First-principles data

[PET-OMat-S (machine-learned potential)] InGa6As4Sb3 in Cm: volume = 27.2 Å³ per atom